Simulation summary

trigonal strontium gold telluride SrAu₂Te₂ [P3̄m1]
functional: HSE06 hybrid DFT
calculated band gap: 0.00 eV